| compound | symmetry | case | functional | remark | result | expt. |
|---|---|---|---|---|---|---|
| MnAu7 | #12 | - | PBEsol+DMFT | - | largest long-lived d-shell local moment in the paramagnetic state 3.914 μB; maximum equal-time d-shell moment 3.994 μB | - |
| RuRh3 | #221 | (111) surface, thickness t = 8.7 Å | r2SCAN+SOC | doubtful | density of states N(E) averaged over approximately EF ± 0.2 eV 1.326 states/eV per atom | - |
| Pb4Cd2TeSSe4 | #5 | - | Hartree-Fock | doubtful: it includes the strain energy of another functional's geometry | mixing energy relative to Pb2CdSSe2 and Pb2CdTeSe2 in the Imm2 structure -5.063 meV atom⁻¹ | - |
| Sr4ZnIn3 | P4/mmm | (110) surface, 13.9 Å film | DFT-r2SCAN | - | density of states N(E) averaged over approximately EF ± 0.2 eV 0.729 states/eV per atom | - |
| caesium hexafluoroosmate(V) | #166 | - | DFT-PBEsol | - | net spin moment 0.38 μ_B/atom | - |
| BaPd6Ge4 | #187 | neutral Ge vacancy (9-fold site), 33 atoms per supercell | DFT-r2SCAN | - | avg. 1NN radial relaxation around the defect (+ outward, − inward) -0.025 Å; greatest distance moved by any host atom 0.042 Å | - |
| Ca6La3Al2GaN3 | #12 | - | DFT-PBEsol | - | crystal density 3.888 g/cm3; mean nearest-neighbour (NN) spacing 2.629 Å; a-axis length 12.15 Å; lattice constant b 6.823 Å; length of lattice vector c 8.482 Å; ∠(a, c) of the conventional cell 92.13 degrees | - |
| tantalum monoarsenide | #194 | - | DFT-r2SCAN | - | volume per atom 17.3 Å3/atom | - |
| Mg14InGa | #123 | Al dopant on a Ga site, sublattice concentration 1/4 | optB88-vdW | doubtful: it includes the strain energy of another functional's geometry | substitution energy 0.24 eV | - |
| Ta5Nb3 | P4/mmm | (110) surface, 11.6 Å film | BEEF-vdW | doubtful: it includes the strain energy of another functional's geometry | specific surface energy 2.41 J/m2 | - |
| In4GaP5 | #82 | (100) surface, thickness t = 9.1 Å | optB88-vdW | - | CBM depth below vacuum 3.42 eV | - |
| aluminum orthoniobate | #216 | neutral Al vacancy, 24 atoms per supercell | DFT-r2SCAN | - | avg. 1NN radial relaxation around the defect (+ outward, − inward) -0.029 Å; greatest distance moved by any host atom 0.036 Å | - |
| Fe2Hf3Si4 | #12 | neutral antisite Fe on the Si sublattice (next to 1 Fe and 2 Si), 36 atoms per supercell | DFT-PBEsol | - | avg. 1NN radial relaxation around the defect (+ outward, − inward) -0.052 Å; greatest distance moved by any host atom 0.102 Å | - |
| Sr2Sn | #62 | - | r2SCAN+D3(BJ) | - | calculated minimum direct band gap 0.463 eV | - |
| V4Rh | #12 | - | SevenNet-l3i5 (machine-learned potential) | - | ΔHf -0.19 eV atom⁻¹ | - |
| stannite-type CZGeS | - | Ag dopant on a Ge site, sublattice concentration 1/4 | DFT-HSE06 | - | calculated maximum gap around the Fermi energy 1.198 eV; calculated energy gap between occupied and unoccupied states 0.000 eV | undoped Cu2ZnGeS4 (stannite, I-42m): band gap 2.25 eV (300 K, direct) |